First-principles data

## InCuPd4 in C2/m, no. 12
r²SCAN results
ρλ figure of merit along the worst transport axis: 11.6 ×10⁻¹⁶ Ω m²